compound & space group & method & result \\
\hline
Tl₃U₃HfS₈ & R3̄m, no. 166 & r2SCAN+rVV10 & magnitude of the spin contribution to the uranium magnetic moment in the presence of SOC 2.27 μ_B \\
Rb₃Li₂HgF₉ & P3̄m1, no. 164 & DFT-r2SCAN & conduction-band density-of-states effective mass 4.2 m0; CB effective density of states at 300 K 2.2e+20 cm^-3; ΔE to next CB (same spin) 0.07 eV; mh* 6.2 m0; density-of-states mass md* for holes 9.2 m0; hole effective density of states (Nv) at 300 K 7e+20 cm^-3 \\
C₂₀H₂₂Cl₂N₂O₆PdS₂ & P1̄, no. 2 & r2SCAN+rVV10 & effective mass of holes in the a direction 9.1 m0 \\
K₂VBr₄Cl₂ & C2/m, no. 12 & r2SCAN+U+rVV10 shifted to the HSE06 gap & refractive index (589 nm, 36° from c) 2.34; n (λ = 589 nm, E at 35° to b) 2.40; refractive index n at 52° from [100] (λ = 589 nm) 2.82 \\
HfCo₅ & F4̄3m, no. 216 & DFT-r2SCAN & stiffness coefficient c11 235 GPa; stiffness coefficient c12 153 GPa; stiffness coefficient c44 97.5 GPa \\
Tl₂PuS₃ & P2₁/m, no. 11 & DFT-HSE06 & calculated Eg (direct) 1.03 eV \\
CaYbI4 & P2/m & r2SCAN+rVV10 shifted to the HSE06 gap & long-wavelength refractive index 1.90; electronic contribution to the dielectric constant 3.59; 589 nm refractive index 1.95; optical birefringence (λ → ∞) 0.052; Δn at 589 nm 0.074; Abbe coefficient 18 \\
ThCu₄Al₈ & I4/mmm, no. 139 & DFT-r2SCAN & formation energy per atom -0.3 eV/atom \\
Ti₈Bi₂Sb & C2/m, no. 12 & DFT-r2SCAN & ħω_p 1.26 eV; Fermi-surface rms average of vF 1.65 ×10⁵ m/s; ρ0λ product 56.1 ×10⁻¹⁶ Ω m²; lowest plasma frequency ωp 0.96 eV; highest plasma frequency ωp in any direction 1.63 eV; product of resistivity and electron mean free path along the most favourable axis 37.5 ×10⁻¹⁶ Ω m² \\
Pa₂GeSbH₂ & P3̄m1, no. 164 & DFT-r2SCAN & shortest Pa–H bond length 2.29 Å; shortest Pa–Ge bond length 2.93 Å; shortest Sb–H bond length 3.10 Å \\
Ba₃LaHf₂O₉ & P3̄m1, no. 164 & DFT-r2SCAN & electric field gradient Vzz at La -3.96 ×10²¹ V/m²; quadrupole asymmetry parameter for lanthanum 0.00; abs(CQ) for La 19.7 MHz; highest nuclear quadrupole resonance frequency of lanthanum 4.23 MHz; electric field gradient Vzz at Hf 1.83 ×10²¹ V/m²; quadrupole asymmetry parameter for hafnium 0.00 \\
Rh₃Sb & P6₃/mmc, no. 194 & DFT-r2SCAN & imaginary part of the interband dielectric function at 3 eV 18; imaginary part of the interband dielectric function at 5 eV 7.4 \\
Mg₂RhPt₉ & P4/mmm, no. 123 & DFT-r2SCAN & mean atoms-in-molecules (AIM) basin volume for Mg 4.9 Å^3; mean atoms-in-molecules (AIM) basin volume for Rh 13.4 Å^3; mean atoms-in-molecules (AIM) basin volume for Pt 17.6 Å^3 \\
BaGa4 & I4/mmm & DFT-r2SCAN & mean atoms-in-molecules (AIM) basin volume for Ba 26.0 Å^3; mean atoms-in-molecules (AIM) basin volume for Ga 21.4 Å^3 \\
Y₈CAs₃Te₄ & R3̄m, no. 166 & r2SCAN+rVV10 & electric field gradient Vzz at C 0.16 ×10²¹ V/m²; quadrupole asymmetry parameter for carbon 0.00; electric field gradient Vzz at As -1.35 ×10²¹ V/m²; quadrupole asymmetry parameter for arsenic 0.03; abs(CQ) for As 10.2 MHz; highest nuclear quadrupole resonance frequency of arsenic 5.08 MHz \\
TlCuZrSe3 & Cmcm & DFT-r2SCAN & CBM effective mass 0.70 m0 \\